First-principles data

| Crystal | Case | Method | Remark | O 1s binding energy shift in the initial-state approximation, relative to the O mean in the pristine film [eV] | Initial-state contribution to the O 1s binding energy shift, referenced to the same atom with no defect present [eV] |
|---|---|---|---|---|---|
| a-InGaO (In:Ga = 1:5) | O atom (bonded to 3 Ga; 3.20 Å from the defect) at an O vacancy with one H 3.0 Å away (charge -1; as H on metal; the missing O was bonded to 3 Ga; the metals nearest to the vacant site are Ga at 1.4 Å, Ga at 1.7 Å, Ga at 2.2 Å, Ga at 3.5 Å and Ga at 3.5 Å) | r²SCAN | not checked against measurements; a learned potential made the glass; metals trap two of the electrons, and in HSE06 such forms are almost never as stable as charge +1; includes a lasting rearrangement of the glass; without the cell's charged background, about 0.2 eV higher per unit of positive charge; with the core hole its sign may differ | -0.04 | -0.05 |
| amorphous oxide with a metal composition of In:Ga:Zn = 2:3:1 | O atom (bonded to 2 In and 1 Ga; 3.70 Å from the defect) at an O vacancy with one H 2.5 Å away (charge -1; as H on metal; the missing O was bonded to 2 Ga and 1 Zn; the metals nearest to the vacant site are Ga at 1.4 Å, Zn at 1.6 Å, Ga at 2.9 Å, Ga at 3.4 Å and Zn at 3.4 Å) | r²SCAN | not checked against measurements; a learned potential made the glass; metals trap two of the electrons, and in HSE06 such forms are almost never as stable as charge +1; without the cell's charged background, about 0.2 eV higher per unit of positive charge; with the core hole its sign may differ | -0.50 | -0.11 |
| a-InZnO (In:Zn = 2:1) | O atom (bonded to 2 In and 2 Zn; to 2 In and 3 Zn without the defect; 3.72 Å from the defect) at interstitial H (charge -1; as a hydroxyl; nearest metals In at 2.4 Å, In at 2.6 Å, Zn at 2.7 Å, Zn at 2.7 Å and In at 2.8 Å) | r²SCAN | not checked against measurements; a learned potential made the glass; it may ionize in a larger cell; metals trap two of the electrons, and in HSE06 such forms are almost never as stable as charge +1; without the cell's charged background, about 0.2 eV higher per unit of positive charge; with the core hole its sign may differ | 0.50 | 0.61 |
| amorphous oxide with a metal composition of In:Ga:Zn = 2:1:3 | O atom (bonded to 1 In, 1 Ga and 2 Zn; 2.76 Å from the defect) at an O vacancy (charge 0; the missing O was bonded to 2 In and 1 Zn; nearest metals Zn at 1.3 Å, In at 2.1 Å, In at 2.2 Å, Ga at 2.9 Å and Ga at 3.0 Å) | r²SCAN | not checked against measurements; a learned potential made the glass; with the core hole its sign may differ | 0.47 | 0.10 |